First-principles data

| Formula | System | Functional | Remark | Result |
|---|---|---|---|---|
| clean α-Al₂O₃(0001) | surface O atom (bonded to H and 3 Al; 0.1 Å below the adsorbate-free surface's top heavy atom) beside reacted H2Se (split into HSe (on Al) and H (on O)), adsorbate coverage of 0.73 per nm² | PBEsol ΔSCF on r²SCAN+rVV10 geometries | its lab check passed, but had no case like this; other products may be lower | core-level O 1s binding energy (from the vacuum level of the adsorbate-free surface, calibrated to one measured line) 537.77 eV; core-level O 1s binding-energy shift (relative to the substrate's own line) 2.31 eV |
| clean Rh(111) | O atom (bonded to 3 Rh of the surface) of reacted H2O2 (split into O (on Rh) and H2O (on Rh)), adsorbate coverage of 1.01 per nm² | PBEsol ΔSCF on r²SCAN+rVV10 geometries | other products may be lower | core-level O 1s binding energy (from the Fermi level, calibrated to one measured line) 530.37 eV |
| α-cristobalite SiO₂ (101) with silanol number αOH = 4.9 nm⁻² (single silanols) | surface O atom (bonded to Si, and to Zr of the adsorbate; 0.3 Å below the adsorbate-free surface's top heavy atom) beside the adsorbed product of the step O-Zr(C5H5)(NMe2)2* + H → O-Zr(C5H5)(NMe2)* + HNMe2 (earlier: ZrCp(NMe2)3 binds at O-H and loses NMe2 as HNMe2), adsorbate coverage of 0.61 per nm² | HSE06 ΔSCF on r²SCAN+rVV10 geometries | its lab check passed, but had no case like this; the product may have lower forms | core-level O 1s binding energy (from the vacuum level of the adsorbate-free surface, calibrated to one measured line) 536.23 eV; core-level O 1s binding-energy shift (relative to the substrate's own line) -1.72 eV |
| 0.25 ML O(hcp)/Ru(0001)-(2×2) | surface O atom (bonded to 3 Ru, and to Mo of the adsorbate; level with the adsorbate-free surface's top heavy atom) beside intact adsorbed MoOCl4, adsorbate coverage of 0.99 per nm² | r²SCAN ΔSCF on r²SCAN+rVV10 geometries | its lab check passed, but had no case like this; at best metastable, as a reacted form is lower | core-level O 1s binding energy (from the Fermi level, calibrated to one measured line) 530.88 eV |
| p(2×2)-O/Ir(111) (0.25 ML, fcc hollow) | O atom (in CO; bonded to C; one of 2 alike) of reacted W(CO)6 (split into C4O4W (on Ir and O) and 2 × CO (on Ir)), adsorbate coverage of 0.98 per nm² | RPBE ΔSCF on r²SCAN+rVV10 geometries | its lab check passed, but had no case like this; other products may be lower | core-level O 1s binding energy (from the Fermi level, calibrated to one measured line) 531.98 eV |
| clean Mo(110) | O atom (bonded to C, and to 3 Mo of the surface) of intact adsorbed EtCOOH, adsorbate coverage of 0.89 per nm² | PBEsol ΔSCF on r²SCAN+rVV10 geometries | its lab check passed, but had no case like this | core-level O 1s binding energy (from the Fermi level, calibrated to one measured line) 531.99 eV |
| amorphous Al2O3 on amorphous In3GaZn2O8 | mean line of the regular O atoms inside the amorphous In3GaZn2O8 in a stack | r²SCAN ΔSCF on HSE06 geometries | one small model of the interface | core-level O 1s binding energy (from the valence band maximum of amorphous In3GaZn2O8, calibrated to one measured line) 528.61 eV |
| clean monoclinic HfO₂(1̄11) surface | surface O atom (bonded to 2 Hf, and to Hf of the adsorbate; level with the adsorbate-free surface's top heavy atom) beside the adsorbed product of the step Hf(NMe2)4 → Hf(NMe2)3* + NMe2*, adsorbate coverage of 0.76 per nm² | HSE06 ΔSCF on r²SCAN+rVV10 geometries | its lab check passed, but had no case like this; the product may have lower forms | core-level O 1s binding energy (from the vacuum level of the adsorbate-free surface, calibrated to one measured line) 535.32 eV; core-level O 1s binding-energy shift (relative to the substrate's own line) -0.17 eV |
| bare non-crystalline InGaZnO₄ | surface O atom (bonded to Ga, and to Ta of the adsorbate; 0.4 Å above the adsorbate-free surface's top heavy atom) beside intact adsorbed Ta(NMe2)5, adsorbate coverage of 0.86 per nm² | PBEsol ΔSCF on r²SCAN+rVV10 geometries | its lab check passed, but had no case like this; one small patch, and a learned potential made the glass; partly dissociated, with a bond stretched by over 18%; at best metastable, as a reacted form is lower; a bond of the surface opens | core-level O 1s binding energy (from the vacuum level of the adsorbate-free surface, calibrated to one measured line) 535.97 eV; core-level O 1s binding-energy shift (relative to the substrate's own line) -0.11 eV |
| bare Cu(111) | O atom (bonded to C and Si, and to Cu of the surface; one of 2 alike) of intact adsorbed Si(nPr)(OMe)3, coverage 0.67 per nm² | PBEsol ΔSCF on r²SCAN+rVV10 geometries | its lab check passed, but had no case like this | core-level O 1s binding energy (from the Fermi level, calibrated to one measured line) 532.76 eV |
| clean monoclinic ZrO₂(1̄11) surface | surface O atom (bonded to 2 Zr, and to Si of the adsorbate; 0.2 Å above the adsorbate-free surface's top heavy atom) beside reacted SiCl4 (split into Cl3Si (on O and Zr) and Cl (on Zr)), adsorbate coverage of 0.75 per nm² | PBEsol ΔSCF on r²SCAN+rVV10 geometries | its lab check passed, but had no case like this; other products may be lower | core-level O 1s binding energy (from the vacuum level of the adsorbate-free surface, calibrated to one measured line) 536.77 eV; core-level O 1s binding-energy shift (relative to the substrate's own line) 1.43 eV |
| Si(100)-(2×1), with one OH and one H on each dimer, and every OH on the same side of the row | surface O atom (bonded to H and Si, and to Hf of the adsorbate; level with the adsorbate-free surface's top heavy atom; one of 2 alike) beside intact adsorbed HfF4, coverage 0.85 per nm² | HSE06 ΔSCF on r²SCAN+rVV10 geometries | its lab check passed, but had no case like this | core-level O 1s binding energy (from the vacuum level of the adsorbate-free surface, calibrated to one measured line) 537.45 eV |
| bare NiSi(010), in the setting Pnma, whose b is the shortest axis | O atom (bonded to N, and to Si of the surface) of intact adsorbed N2O, coverage 0.89 per nm² | RPBE ΔSCF on r²SCAN+rVV10 geometries | its lab check passed, but had no case like this; the thin slab distorts; the surface is metastable, as it has a lower form; at best metastable, as a reacted form is lower; a bond of the surface opens | core-level O 1s binding energy (from the Fermi level, calibrated to one measured line) 531.06 eV |
| TiN(001)/m-ZrO₂(010)/TiN(001) stack | O atom (bonded to 2 Zr at 1.99 to 2.01 Å and 1 Ti at 2.05 Å; 2.0 Å into the monoclinic ZrO2(010) from the electrode's outer plane) in a stack | PBEsol ΔSCF on r²SCAN geometries | atoms' shifts narrowly missed their lab check; one small model of the interface; the stack has a lower, rebuilt form; the stack's own moments are left out; the oxide's binding energies are probably too high | core-level O 1s binding energy (from the Fermi level, calibrated to one measured line) 530.99 eV |
| bare TiN (100) substrate | O atom (in CH3O2S; bonded to S, and to Ti of the surface; one of 2 alike) of reacted MeSO3H (split into CH3O2S (on Ti) and OH (on Ti)), adsorbate coverage of 0.86 per nm² | r²SCAN ΔSCF on r²SCAN+rVV10 geometries | its lab check passed, but had no case like this; other products may be lower | core-level O 1s binding energy (from the Fermi level, calibrated to one measured line) 532.21 eV |
| β-Si3N4(0001) with 6.0 NH2 and 6.0 NH per nm² | O atom (in CH3O3S, which has no bond to the surface; bonded to S; accepting an H bond from N; one of 3 alike) of reacted MeSO3H (split into CH3O3S (with no bond to the surface) and H (on N)), coverage 0.67 per nm² | HSE06 ΔSCF on r²SCAN+rVV10 geometries | its lab check passed, but had no case like this; other products may be lower | core-level O 1s binding energy (from the vacuum level of the adsorbate-free surface, calibrated to one measured line) 535.27 eV |
| TiN(001)/a-HfO₂/a-SiO₂/TiN(001) with 1.7 nm⁻² of excess O | O atom (bonded to 2 Si at 1.60 to 1.63 Å with an angle of 156°; 2.5 Å from the defect's centre; 4.5 Å into the amorphous SiO2 from the electrode's outer plane) at F on O's site (2.1 Å into the amorphous SiO2 from the electrode's outer plane) in a stack | LAK ΔSCF on r²SCAN geometries | atoms' shifts narrowly missed their lab check; one small model of the interface; the oxide's binding energies are probably too high | core-level O 1s binding energy (from the Fermi level, calibrated to one measured line) 533.36 eV |
| TiN(111)/m-HfO₂(001)/TiN(111) stack | O atom (bonded to 4 Hf at 2.09 to 2.24 Å; 4.1 Å into the monoclinic HfO2(001) from the electrode's outer plane) in a stack | r²SCAN ΔSCF | atoms' shifts narrowly missed their lab check; one small model of the interface; the oxide's binding energies are probably too high | core-level O 1s binding energy (from the Fermi level, calibrated to one measured line) 531.83 eV |
| amorphous Al₂O₃ capacitor with W(110) electrodes and 6.2 excess O atoms per nm² | O atom (bonded to 4 Al at 1.77 to 2.22 Å; 5.4 Å into the amorphous Al2O3 from the electrode's outer plane) in a stack | PBEsol ΔSCF on r²SCAN geometries | atoms' shifts narrowly missed their lab check; one small model of the interface; the stack has a lower, rebuilt form; the oxide's binding energies are probably too high | core-level O 1s binding energy (from the Fermi level, calibrated to one measured line) 532.01 eV |
| (010) β-Ga₂O₃ hydroxylated to 5.8 bridging and 5.8 terminal OH/nm² | surface O atom (bonded to H and 2 Ga; donating an H bond to O; 1.7 Å below the surface's top heavy atom; one of 8 alike) | HSE06 ΔSCF on r²SCAN+rVV10 geometries | its lab check passed, but had no case like this | core-level O 1s binding energy (from the vacuum level, calibrated to one measured line) 536.93 eV; core-level O 1s binding-energy shift (relative to the substrate's own line) 1.17 eV |
| pristine CoSi₂(111) terminated by a complete Si–Co–Si triple layer | O atom (in OH; bonded to H, and to Si of the surface; accepting an H bond from O) of reacted H2O2 (split into OH (on Si) and OH (on Co and Si)), adsorbate coverage of 0.91 per nm² | PBEsol ΔSCF on r²SCAN+rVV10 geometries | its lab check passed, but had no case like this; other products may be lower | core-level O 1s binding energy (from the Fermi level, calibrated to one measured line) 531.67 eV |
| 4H-SiC(0001) surface whose top silicon atoms each carry one chemisorbed OH | surface O atom (bonded to Si, and to Mo of the adsorbate; level with the adsorbate-free surface's top heavy atom) beside the adsorbed product of the step O-H* + MoO2Cl2 → O-MoO2Cl* + HCl, adsorbate coverage of 1.02 per nm² | PBEsol ΔSCF on r²SCAN+rVV10 geometries | its lab check passed, but had no case like this; an idealized termination; the product may have lower forms | core-level O 1s binding energy (from the vacuum level of the adsorbate-free surface, calibrated to one measured line) 535.63 eV |
| amorphous HfO2 between TaN(001) electrodes | O atom (bonded to 3 Hf at 1.99 to 2.52 Å; 4.1 Å into the amorphous HfO2 from the electrode's outer plane) in a stack | r²SCAN ΔSCF | atoms' shifts narrowly missed their lab check; one small model of the interface; the oxide's binding energies are probably too high | core-level O 1s binding energy (from the Fermi level, calibrated to one measured line) 531.16 eV |
| bare AlN(10-10) | O atom (in ClMoO2; bonded to Mo) of reacted MoO2Cl2 (split into ClMoO2 (on Al and N) and Cl (on Al)), coverage 1.08 per nm² | PBEsol ΔSCF on r²SCAN+rVV10 geometries | its lab check passed, but had no case like this; other products may be lower | core-level O 1s binding energy (from the vacuum level of the adsorbate-free surface, calibrated to one measured line) 535.38 eV |